{"formula": "reaction NH* + O* → OH* + N* on Si-terminated hexagonal MoSi2(10-11)", "xc": "r²SCAN+rVV10//rev-vdW-DF2", "remark": "the same calculation in rev-vdW-DF2 missed its lab check", "activation barrier from the separately adsorbed reactants [eV]": 1.01}
{"formula": "Si(111) whose top-layer Si atoms each carry one F", "case": "etch step (*Si)3SiF + CF2(g) → (*Si)2SiF-CF2-*Si (CF2 inserting into the Si-Si back bond), 1.15 nm² slab cell", "xc": "transition-state theory on rev-vdW-DF2//r²SCAN+rVV10", "remark": "r2SCAN+rVV10 missed its lab check on barriers", "log10 of the rate of crossing the barrier in s⁻¹ (from the gas at 1 Torr, per free site, 25 °C)": -1.1, "log10 of the rate of crossing the barrier in s⁻¹ (from the gas at 1 Torr, per free site, 250 °C)": -0.2, "log10 of the rate of crossing the barrier in s⁻¹ (from the gas at 1 Torr, per free site, 600 °C)": 0.5, "log10 of the rate constant of crossing the barrier in s⁻¹ (from the adsorbed state, 25 °C)": 8.4}
{"formula": "amorphous InGaZnO4 of low density (5.53 g/cm³)", "case": "In atom (neighbours O at 2.08, 2.09, 2.17, 2.18 and 2.23 Å; nearest metal Ga at 2.96 Å; 4.73 Å from the defect) at an O vacancy holding one H (charge 0; as H on metal; the missing O was bonded to 3 In and 1 Ga; nearest metals In at 1.9 Å, Zn at 2.1 Å, In at 2.3 Å, Ga at 3.0 Å and Ga at 3.5 Å)", "xc": "r2SCAN meta-GGA", "remark": "a learned potential made the glass; this form is never the stable one in HSE06", "net s spin on the atom (in its PAW sphere) [electrons]": 0.004, "net p spin on the atom (in its PAW sphere) [electrons]": 0.001, "net d spin on the atom (in its PAW sphere) [electrons]": 0.001}
{"formula": "polar o-HfO2 with 6.25% of the cations replaced by Al and 1.56% of the O sites left vacant as compensation", "case": "one Hf30Al2O63 quasi-random supercell as a single-domain (111) film, equibiaxial strain of -2%, Voigt axes set with 1 on the long axis and 3 on the polarization vector counted from the fluorite structure", "xc": "r²SCAN+rVV10", "remark": "the polar phase is strongly distorted", "clamped-ion piezoelectric constant e33 [C/m²]": 0.47, "internal-strain part of the piezoelectric constant e33 [C/m²]": -1.65, "clamped-ion elastic constant C33 [GPa]": 491}
{"formula": "non-crystalline Al2O3 with 7.2 surface OH groups per square nanometer", "case": "reaction AlMe3 → AlMe2* + Me* (AlMe3 = trimethylaluminium) at a full inhibitor layer of aniline (bound by aniline + OH* → C6H6N* + H2O; 4.5 per nm²), less one molecule per cell,, in-plane cell area 1.11 nm²", "xc": "r²SCAN+rVV10", "remark": "one patch of a glass that a learned potential made; the slab has a lower form", "reacting Al-O distance at the transition state (shorter of two) [Å]": 1.85, "reacting Al-O distance at the transition state (longer of two) [Å]": 2.43, "reacting C-Al distance at the transition state (shorter of two) [Å]": 1.99, "reacting C-Al distance at the transition state (longer of two) [Å]": 2.60}
{"formula": "polar o-Hf0.5Zr0.5O2 with 3.12% of the cations replaced by Ca and 1.56% of the O sites left vacant as compensation", "case": "Zr16Hf15CaO63 SQS (one configuration), (111) film strained biaxially by +2%, collective polarization reversal with role reversal of polar and spacer layers", "xc": "DFT (PBEsol)", "remark": "not checked against measurements", "energy of the reversed state relative to the start, with the dopants left in place [meV per formula unit]": 10.6, "spontaneous polarization (half the charge switched along c) [μC/cm²]": 45.6}
{"formula": "W(CO)6 adsorbed on Ir(111)-(2×2)-O with 0.25 ML O in fcc hollows", "case": "coverage 0.98 per nm², reacted: split into WC4O4 (on Ir and O) and 2 × CO (on Ir), 2 W-C bonds opened", "xc": "r²SCAN+rVV10", "remark": "not checked against measurements; other products may be lower", "reactive adsorption energy from the gas (negative if exothermic) [eV]": -4.51}
{"formula": "additional sodium atom in an amorphous SiOCN matrix containing 11% hydrogen", "case": "q = +1 e, Fermi level in mid-gap, arithmetic mean over the global-minimum sites of the cells", "xc": "r2SCAN meta-GGA", "remark": "not checked against measurements; the glass is a bond-switching model; the glass settled further in some cells", "solution energy (against bulk Na) [eV]": -1.39, "solution energy (against a free Na atom) [eV]": -2.47}
{"formula": "gaseous Ni(CNMe)", "case": "name: (methyl isocyanide)nickel", "xc": "ωB97M-V//ωB97X-D3(BJ)", "remark": "not checked against measurements; the double hybrid and the other functionals disagree; spin-contaminated", "adiabatic electron affinity [eV]": 0.04, "anion vertical detachment energy [eV]": 0.36}
{"formula": "non-crystalline HfO2 with 6.7 surface OH groups per square nanometer", "case": "bis(cyclopentadienyl)dimethylhafnium adsorbed on a full inhibitor layer of bis(dimethylamino)dimethylsilane (bound by SiMe2(NMe2)2 + H* → SiC4H12N* + C2H7N; 1.7 per nm²), in-plane cell area 1.19 nm²", "xc": "transition-state theory on HSE06-D3(BJ)//r²SCAN+rVV10", "remark": "not checked against measurements; one patch of a glass that a learned potential made; with estimated vibrations", "Arrhenius activation energy of molecular desorption (250 °C) [eV]": 0.63, "log10 of the rate constant of molecular desorption in s⁻¹ (150 °C)": 10.3, "log10 of the rate constant of molecular desorption in s⁻¹ (250 °C)": 11.8, "log10 of the rate constant of molecular desorption in s⁻¹ (350 °C)": 12.7}
{"formula": "an O vacancy in a stack of amorphous Ta2O5 between TiN(001) electrodes with 5.2 more O per nm²", "case": "8.6 Å from the electrode's outer plane at interface 1, in the amorphous Ta2O5, at a site bonded to 3 Ta, 8.6×10¹³ per cm²", "xc": "HSE06 hybrid DFT", "remark": "one site in one model", "charge state at the electrode's Fermi level [e]": 2, "number of Bader electrons that the electrode gains from the defect": 0.66, "shortest distance across the vacancy, Ta-Ta [Å]": 3.72}
{"formula": "wurtzite AlN with Zn on 16.7% of the cation sites and Zr on 16.7% of the cation sites", "case": "(0001) film at -1% biaxial strain, one quasi-random Al32Zn8Zr8N48 cell, single domain", "xc": "r²SCAN+rVV10", "remark": "not checked against measurements", "elastic constant C11 [GPa]": 323, "elastic constant C12 [GPa]": 152, "elastic constant C13 [GPa]": 126, "elastic constant C33 [GPa]": 290, "elastic constant C44 [GPa]": 87}
{"formula": "In-Ga-Zn oxide (amorphous, 2:1:1 metal atomic ratio)", "case": "Ga atom (bonded to 5 O; 3.56 Å from the defect) at interstitial H (charge +1; as a hydroxyl; nearest metals Zn at 2.5 Å, In at 2.6 Å, In at 2.7 Å, In at 2.9 Å and In at 3.2 Å)", "xc": "r2SCAN meta-GGA", "remark": "not checked against measurements; a learned potential made the glass; without the cell's charged background, about 0.2 eV higher per unit of positive charge; with the core hole its sign may differ", "initial-state Ga 1s binding-energy shift (relative to its element's mean in the defect-free film) [eV]": 0.22, "initial-state Ga 1s binding-energy shift (relative to the same atom without the defect) [eV]": 0.01}
{"formula": "4H-SiC", "sg": "P63mc", "case": "Zn on Si's site, 4H polytype, charge -1, spin 1/2, on the hexagonal site of Si, about Cs symmetry, nucleus: C with 3 Si at 1.85 to 1.86 Å and 1 Zn at 2.17 Å, with the most spin", "xc": "HSE06 hybrid DFT", "principal ¹³C hyperfine value (smallest in size) [MHz]": 6.84, "principal ¹³C hyperfine value (middle in size) [MHz]": 7.47, "principal ¹³C hyperfine value (largest in size) [MHz]": 143, "core-polarization part of the isotropic ¹³C hyperfine coupling [MHz]": -52.9}
{"formula": "B-Nb2O5", "sg": "C2/c", "case": "niobium-site calcium, at the chemical-potential limit giving the lowest formation energy, Δμ(Ca) = -6.8 eV, Δμ(Nb) = -7.36 eV (elemental references)", "xc": "r²SCAN with HSE06 band edges", "remark": "not checked against measurements", "formation energy with Fermi level at valence band top (charge -1) [eV]": 7.30, "formation energy with Fermi level at valence band top (charge -3) [eV]": 9.88, "formation energy with Fermi level in mid gap [eV]": 3.78}
{"formula": "CCC(C)CCHCO on Ru(10-11)", "xc": "optB88-vdW//rev-vdW-DF2", "remark": "the same calculation in rev-vdW-DF2 missed its lab check", "formation energy (against CH4(g), H2O(g) and H2(g)) [eV]": 8.68}
{"formula": "the aqueous cleavage of the Si-N bond of Si(OH)3-N(CH3)2 (a cluster model of SiCN) by water (helped by H3PO4)", "case": "3 further explicit waters, etchant at 1 mol/L, associative path", "xc": "B3LYP-D4/C-PCM", "remark": "this method missed its lab check; ωB97M-V's Si-N barriers are far below those from measured etch rates", "Gibbs energy rise at 25 °C (between the two points that set ωB97M-V's barrier) [kJ/mol]": 28.3}
{"formula": "dissociation step *CCCCO → *CCC + *CO on the (110) facet of Mo", "xc": "r²SCAN+rVV10//rev-vdW-DF2", "remark": "not checked against measurements", "reaction energy (each species adsorbed separately) [eV]": -0.50}
{"formula": "Mo(NH)Br2* → Mo(HBr)NBr* on the Mo/N-terminated β-Mo2N(001) surface", "xc": "RPBE//rev-vdW-DF2", "activation barrier from the adsorbed reactant [eV]": 2.01}
{"formula": "amorphous HfO2 film with TiN(001) top and bottom electrodes and 5.2 × 10¹⁴ cm⁻² of extra oxygen", "case": "Ti atom (bonded to 5 N at 2.04 to 2.13 Å and 1 O at 2.20 Å; bonded to the added O; 2.2 Å into the electrode from the electrode's outer plane) at interstitial O (2.3 Å into the electrode from the electrode's outer plane) in a stack", "xc": "LAK ΔSCF on r²SCAN geometries", "remark": "atoms' shifts narrowly missed their lab check; one small model of the interface; the stack has a lower, rebuilt form; includes a wider rearrangement of the stack", "core-level Ti 2p binding-energy shift (relative to the same atom without the defect) [eV]": 0.08}
{"formula": "Cu", "sg": "Fm-3m", "case": "kink in the close-packed A ledge with a square microfacet on the (111) surface plane, stepped and kinked (659) surface, not reconstructed, inter-kink distance = 8.8 Å, terrace width = 8.3 Å, at the Cu site coordinated by 11 atoms within 3.03 Å", "xc": "DFT (PBEsol)", "outward displacement from the bulk site (normal to the vicinal surface) [Å]": 0.03, "mean change in its bond lengths from the bulk [%]": -0.3, "centre of its occupied d states (relative to the Fermi level) [eV]": -2.82}
{"formula": "periclase (MgO)", "case": "magnesium-site tin, +2 charge state, 1 × 10²⁰ defects per cm³, at 300 K within the relaxation time approximation, excluding scattering by free carriers", "xc": "PBEsol (partly with r²SCAN force constants) + T-matrix and Boltzmann transport", "remark": "the same calculation in r2SCAN missed its lab check on dopants that give free carriers; the defect's scattering is probably a little low", "phonon frequency (below which 50% of the heat is carried) [THz]": 6.5, "phonon mean free path (below which 50% of the heat is carried) [nm]": 23}
{"formula": "beta-Ga2O3", "case": "titanium at an interstitial site", "xc": "r2SCAN meta-GGA", "Bader charge of the Ti atom (defect charge +4) [e]": 2.34, "Bader charge of the Ti atom (defect charge +3) [e]": 2.00, "Bader charge of the Ti atom (defect charge +2) [e]": 1.94}
{"formula": "bilayer of WSSe (S-W-Se from the bottom) on MoSe2 with its upper layer shifted 1/6 of the cell's long diagonal from AbA AbA stacking", "case": "sites lettered from the bottom, anions in capitals, strained to a common lattice, AbA BcB is at 1/3", "xc": "r²SCAN+rVV10", "remark": "not checked against measurements", "energy relative to AbA BcB stacking [meV per unit cell]": 46.80, "interlayer spacing between the facing atomic planes [Å]": 3.528, "electrostatic potential step (vacuum above minus below) [mV]": 663.7}
{"formula": "W replacing In, plus added H, near the interface of an amorphous Al2O3 layer on amorphous In3GaZn2O8", "case": "depth in a-In3GaZn2O8 = 0.3 Å, relative to interface 1", "xc": "HISS", "remark": "one site in one model; shallow levels aren't counted", "stable charge with the Fermi level at the VBM of amorphous In3GaZn2O8 [e]": 4, "stable charge with the Fermi level at the CBM of amorphous In3GaZn2O8 [e]": 2}
{"formula": "SiHCl3 + Al(CH3)3 → SiHCl2CH3 + Al(CH3)2Cl (gas-phase ligand exchange)", "xc": "transition-state theory with Eckart tunneling on r²SCAN-D4//ωB97X-D3(BJ)", "remark": "not checked against measurements", "log10 of the rate constant in cm³ molecule⁻¹ s⁻¹ (100 °C, high-pressure limit)": -23.7, "log10 of the rate constant in cm³ molecule⁻¹ s⁻¹ (200 °C, high-pressure limit)": -21.9, "log10 of the rate constant in cm³ molecule⁻¹ s⁻¹ (300 °C, high-pressure limit)": -20.7, "log10 of the rate constant in cm³ molecule⁻¹ s⁻¹ (400 °C, high-pressure limit)": -19.8}
{"formula": "Mg3Au", "sg": "P-3c1", "case": "crystal structure from r2SCAN", "xc": "HSE06 + Boltzmann transport with a constant relaxation time", "remark": "the same calculation in r2SCAN missed its lab check on Hall coefficients for a constant mean free path; a component's sign depends on the scattering that is assumed", "ordinary weak-field Hall coefficient at 295 K (negative if electron-like) (field along a) [×10⁻¹⁰ m³/C]": 1.89, "ordinary weak-field Hall coefficient at 295 K (negative if electron-like) (field along c) [×10⁻¹⁰ m³/C]": 0.262, "ordinary weak-field Hall coefficient at 295 K (negative if electron-like) (averaged over directions) [×10⁻¹⁰ m³/C]": 1.35}
{"formula": "GaN (wurtzite), Yb content 16.7% of cation sites", "case": "zero stress, one Ga40Yb8N48 special quasirandom structure (SQS)", "xc": "r²SCAN+rVV10", "remark": "not checked against measurements", "longitudinal sound speed along c at open circuit [km/s]": 6.67}
{"formula": "reaction 1/2 [RhCl(PF3)2]2(g) + 3/2 SiH2Cl2(g) → RhSi(s) + 2 PF3(g) + 1/2 SiCl2(g) + 3 HCl(g)", "xc": "rev-vdW-DF2", "remark": "this method missed its lab check, putting depositions too far uphill", "electronic reaction energy [eV]": 1.54, "reaction free energy with each gas at 1 bar (200 °C) [eV]": -1.08, "reaction free energy with each gas at 1 bar (300 °C) [eV]": -1.58, "reaction free energy with each gas at 1 bar (400 °C) [eV]": -2.07}
{"formula": "clean anatase TiO2(101) surface", "case": "ordered monolayer of the phosphonic acid C11H25O4P (R-PO(OH)2 → RPO3H* + H*, R = 11-hydroxyundecyl, H* on a surface anion), 2-molecule cell, 5.17 molecules/nm²", "xc": "r²SCAN+rVV10 on rev-vdW-DF2 geometries", "remark": "this kind of calculation missed its lab check; such changes were mostly too negative; protons moved, so the layer isn't quite the equation's product", "change in work function on coating (the step in the vacuum level, with no band bending) [eV]": -0.80}
{"formula": "gaseous Al(GeH3)Cl2", "case": "name: dichloro(germyl)aluminium", "xc": "ωB97M-V//ωB97X-D3(BJ)", "root-mean-square radius of the extra electron's orbital in the relaxed anion [Å]": 2.2}
{"formula": "gas-phase reaction MoCl4 + H2 → MoHCl3 + HCl", "xc": "ωB97M-V//PBE0-D3(BJ)", "remark": "not checked against measurements", "reaction enthalpy at 298 K [kJ/mol]": 87.8, "Gibbs energy of reaction at 298 K and 1 bar [kJ/mol]": 76, "Gibbs energy of reaction at 500 K and 1 bar [kJ/mol]": 68, "Gibbs energy of reaction at 700 K and 1 bar [kJ/mol]": 60}